Calculated properties

Task: estimate the ωB97M-V//ωB97X-D3(BJ) result for the gas-phase dissociative electron attachment e⁻ + MoCl(NCMe)2 → MoCl(NCMe)⁻ + MeCN (NCMe: acetonitrile) (remark: not checked against measurements; spin-contaminated).
Answer: thermochemical threshold E_th(0 K) -0.35 eV

Task: estimate the transition-state theory on PBE0-D3(BJ) result for the gas-phase reaction GeMe3(OEt) → GeHMe3 + MeCHO (remark: not checked against measurements).
Answer: common logarithm of the unimolecular rate coefficient in the high-pressure limit (s⁻¹), 200 °C -14.4, common logarithm of the unimolecular rate coefficient in the high-pressure limit (s⁻¹), 300 °C -9.5 and common logarithm of the unimolecular rate coefficient in the high-pressure limit (s⁻¹), 400 °C -6.1

Task: estimate the HSE06 result for Sn-substitutional Cd in freestanding ML 1T-SnS2.
Answer: stable charge state at midgap Fermi level 0.00 e, highest thermodynamically stable charge state 1 e and stable charge state, min. -2 e

Task: estimate the DD-PBE0 on HSE06 geometries result for a nearest-neighbor V_Hf–H_i pair in hafnon (HfSiO4) (charge 0, spin 1/2, about C1 symmetry, nucleus: Si with 4 O at 1.60 to 1.70 Å, 1.7 Å from the atom with the most spin) (remark: this charge is never the stable one).
Answer: site spin magnetisation (Voronoi-cell integration) -0.005 electrons

Task: estimate the LAK on r2SCAN geometries result for an O atom (bonded to 1 In, 1 Ga and 1 Zn; 2.95 Å from the defect) at an O vacancy (charge +2; the missing O was bonded to 2 In and 2 Zn; nearest metals In at 2.5 Å, Zn at 2.6 Å, Zn at 2.6 Å, Zn at 2.6 Å and In at 2.7 Å) in amorphous oxide with a metal composition of In:Ga:Zn = 5:1:6 (remark: such values missed their lab check; a learned potential made the glass).
Answer: ¹⁷O NMR quadrupolar coupling parameter C_Q 4.77 MHz

Task: estimate the ωB97X-D3(BJ) result for the gas-phase oxidative addition CoCp(CO) + CH3CH2I → Co(C2H5)CpI(CO).
Answer: Hirshfeld partial charge on the Co atom of the first reactant 0.15 e, C–I interatomic distance for the bond undergoing reaction in the second reactant 2.13 Å, Mayer bond order of the second reactant's reacting carbon–iodine bond 1.03 and q(C) (Hirshfeld, reacting atom of reactant 2) -0.08 e

Task: estimate the ωB97M-V//ωB97X-D3(BJ) result for gaseous Si(CH2tBu)F3 (name: trifluoro(neopentyl)silane).
Answer: E⁺(R_cation) − E⁺(R_neutral) for a cation made of weakly interacting fragments -1.20 eV

Task: estimate the r2SCAN ΔSCF on HSE06 geometries result for an O atom (bonded to 4 In at 2.07 to 2.23 Å; 6.7 Å into the amorphous In2O3 from the interface) in a stack of amorphous HfO2 film on amorphous In2O3 (remark: atoms' shifts narrowly missed their lab check; one small model of the interface).
Answer: E_B − ⟨E_B⟩ for O 1s (average taken inside the amorphous In2O3) 0.31 eV

Task: estimate the PBEsol ΔSCF on r2SCAN+rVV10 geometries result for an Ir atom (in C10H14IrO4; bonded to 4 O, and to Si of the surface) of the adsorbed product of the step Si-H* + Ir(acac)3 → Si-Ir(acac)2* + Hacac on Si(100)-(2×1), with one H on each dimer atom (coverage 0.85 per nm²) (remark: its lab check passed, but had no case like this; its calibration, in a metal, may not carry over; the product may have lower forms; less sure for a transition metal in a compound).
Answer: BE(Ir 4f7/2) relative to E_vac of the surface prior to adsorption (single-line experimental calibration) 66.06 eV

Task: estimate the PBEsol + a Boltzmann-Landauer line model result for a polycrystalline CsCl-type RhAl interconnect line with no liner (aspect ratio of 2, T = 295 K, totally diffuse walls, grain length matching line width) (remark: not checked against measurements; some of the line model's inputs missed their lab checks; the grain boundaries' resistance may not be converged).
Answer: R/L (w_trench = 8 nm) 5540 Ω/μm, R/L (w_trench = 10 nm) 2890 Ω/μm, R/L (w_trench = 15 nm) 893 Ω/μm, R/L (w_trench = 20 nm) 392 Ω/μm and R/L (w_trench = 50 nm) 30.4 Ω/μm

Task: estimate the B3LYP-D4/C-PCM result for the first transition state in the aqueous cleavage of the Sc-O bond of Sc(OH)F(H2O)-OSc(OH)2(H2O) (a cluster model of Sc2O3) by H3PO4 (3 further explicit waters, etchant at 1 mol/L, a path on which the metal first binds the new group; at this point: Sc-O forms).
Answer: internuclear distance of the scissile Sc–O bond to the leaving group 2.058 Å, imaginary frequency magnitude 92 cm^-1, scandium–oxygen separation along the forming bond 3.051 Å and angle θ between the incipient bond and the bond to the leaving group (LG) 76 °

Task: estimate the DD-RSH-CAM result for B_i in B-Nb2O5.
Answer: B–O nearest-neighbour bond length for charge +3 1.38 Å, B–O nearest-neighbour bond length for charge +2 1.37 Å and B–O nearest-neighbour bond length for charge +1 1.36 Å

Task: estimate the PBEsol result for Sr-substituted wurtzite ZnO (16.7% cation-site substitution) (no applied stress, one SQS realization with cell contents Zn40Sr8O48) (remark: not checked against measurements).
Answer: piezoelectric coupling coefficient k_t^2 9.6 %

Q: What does ωB97M-V/SMD//B3LYP-D4 give for the breaking of the silicon-silicon bond in Si(OH)2F-SiH3 (a molecular model of silicon) by the HF2⁻ ion in water (3 extra explicit H2O, [etchant] = 1 M, associative pathway) (remark: this method missed its lab check)?
A: The electronic energy of the reactant complex relative to the isolated reactants is -55.7 kJ/mol, the electronic energy of the first saddle point (Si–F bond formation) measured from the separated reactants is -43.7 kJ/mol, the relative electronic energy of the first intermediate (adduct, separated reactants = 0) is -61.6 kJ/mol, the electronic energy change from the separated reactants to the second transition state, in which the Si–Si bond is cleaved is 3.4 kJ/mol, the relative electronic energy of the second intermediate (bond cleaved, new group at the center, separated reactants set to zero) is -20.4 kJ/mol and the electronic energy of TS3 (H transfer) relative to the separated reactants is -10.0 kJ/mol.

Q: What does HSE06 on r2SCAN+rVV10 geometries give for La+Ta co-substituted HfO2 with the tetragonal P42/nmc structure (cation-site fractions: 6.25% La, 6.25% Ta) (no applied stress, one SQS realization with cell contents Hf28La2Ta2O64) (remark: the same calculation in r2SCAN+rVV10 missed its lab check; the tetragonal cell is distorted, and is tetragonal only on average)?
A: The energy above the polar orthorhombic phase (Pca2_1) is 38.3 meV per formula unit.

Q: What does ωB97M-V/SMD//B3LYP-D4 give for the acid hydrolysis of the Si–Si bond in the silicon cluster model SiH(SiH3)(OH)-SiH3 by H3O⁺ in aqueous solution (3 extra explicit H2O, [etchant] = 1 M, associative pathway) (remark: this method missed its lab check; the change with temperature is unreliable; probably too high, as the hydronium must stay beside the bond)?
A: The maximum Gibbs energy rise from the reactants or any minimum to a later transition state at 80 °C is 165.1 kJ/mol, the decadic logarithm of the Eyring–Polanyi rate per bond in s⁻¹ at 80 °C with etchant at 1 mol dm⁻³ is -11.6, the maximum Gibbs energy rise from the reactants or any minimum to a later transition state at 160 °C is 182.3 kJ/mol and the decadic logarithm of the Eyring–Polanyi rate per bond in s⁻¹ at 160 °C with etchant at 1 mol dm⁻³ is -9.0.

Task: estimate the r2SCAN result for the 11 non-hydroxyl O atoms (those within 4 Å of the defect) at interstitial H (charge -1; as a hydroxyl; nearest metals In at 2.6 Å, Zn at 2.7 Å, In at 2.7 Å, In at 2.7 Å and In at 2.8 Å) in amorphous oxide with a metal composition of In:Ga:Zn = 2:1:2 (remark: not checked against measurements; a learned potential made the glass; it may ionize in a larger cell; metals trap two of the electrons, and in HSE06 such forms are almost never as stable as charge +1; includes a lasting rearrangement of the glass; without the cell's charged background, about 0.2 eV higher per unit of positive charge).
Answer: average defect-induced change in the initial-state O 1s binding energy of the same atoms -0.05 eV

Q: What does harmonic transition-state theory on r2SCAN+rVV10//rev-vdW-DF2 give for the reaction OH* → H* + O* on Mo/Si-terminated tetragonal MoSi2(110) (remark: the same calculation in rev-vdW-DF2 missed its lab check on barriers)?
A: The log10(k_f/s⁻¹) at 200 °C is 6.3, the log10(k_f/s⁻¹) at 300 °C is 7.5, the log10(k_f/s⁻¹) at 400 °C is 8.3 and the log10 of the site-normalized backward rate constant in s⁻¹ at unit coverages, 300 °C is 2.6.

Task: estimate the transition-state theory on ωB97M-V//r2SCAN+rVV10 result for HfCl4 adsorbed on amorphous WO3, OH coverage 4.1 nm⁻² (native WOx model) (surface cell area 1.46 nm², p = 10 Pa) (remark: not checked against measurements; one patch of a glass that a learned potential made).
Answer: log10 of the equilibrium site occupancy (fraction of sites) by the intact molecule at 250 °C, neglecting reactions -2.0

Task: estimate the scalar-relativistic r2SCAN result for the isolated neutral Cl–Hg diatomic system (screened-to-unscreened ratio of the internuclear potential, for the lowest state found) (remark: not checked against measurements).
Answer: screening function at an interatomic distance of 0.7 Å 0.0230, screening function at an interatomic distance of 0.8 Å 0.0158, screening function at an interatomic distance of 0.9 Å 0.0109, screening function at an interatomic distance of 1 Å 0.00763, screening function at an interatomic distance of 1.1 Å 0.00541 and screening function at an interatomic distance of 1.2 Å 0.00385

Q: What does r2SCAN give for an O atom (bonded to 2 Ga and 1 Zn; 2.56 Å from the defect) at an O vacancy (charge +2; the missing O was bonded to 1 In, 1 Ga and 1 Zn; nearest metals In at 2.3 Å, Zn at 2.4 Å, Ga at 2.7 Å, Zn at 2.9 Å and Zn at 3.5 Å) in InGaZnO4 (amorphous, low density, 4.75 g/cm³) (remark: not checked against measurements; a learned potential made the glass; includes a lasting rearrangement of the glass; without the cell's charged background, about 0.2 eV higher per unit of positive charge; with the core hole its sign may differ)?
A: The initial-state ΔBE(O 1s) vs. the O mean in the defect-free film is 0.67 eV and the change in the atom's initial-state O 1s binding energy on introducing the defect is 0.36 eV.

Q: What does ωB97M-V/SMD//B3LYP-D4 with no outer waters give for the aqueous ligand substitution [InF5(H2O)]²⁻ + F⁻ → [InF6]³⁻ + H2O (remark: this method missed its lab check; the method's mean absolute error on like measurements is 8.1 log units)?
A: The log10 of the stability constant at 25 °C is 7.7 and the standard reaction Gibbs energy at 25 °C is -44.1 kJ/mol.

Task: estimate the RPBE ΔSCF on r2SCAN+rVV10 geometries result for a surface Mo atom (bonded to 10 Mo, and to S of the adsorbate; level with the adsorbate-free surface's top heavy atom; one of 2 alike) beside reacted BuSH (split into C4H9S (on Mo) and H (on Mo)) on pristine molybdenum (110) substrate (θ = 0.89 nm⁻²) (remark: its lab check passed, but had no case like this; other products may be lower).
Answer: Mo 3d5/2 BE (vs. E_F, one-point calibration to experiment) 227.70 eV and Mo 3d5/2 CLS relative to the substrate component -0.19 eV

Task: estimate the HSE06 result for Pt_Si in 4H-SiC in P6_3mc (minimum-energy configuration at every charge state) (remark: not checked against measurements).
Answer: lowest eigenvalue of the elastic dipole tensor in charge state -1, with the Fermi level at the VBM (positive for lattice expansion) 9.4 eV, middle eigenvalue of the elastic dipole tensor, charge state -1, E_F at the valence band maximum (positive for lattice expansion) 9.4 eV and largest eigenvalue of the defect force-dipole tensor at charge -1, with the Fermi level at the valence band edge (positive when the defect expands the lattice) 14.6 eV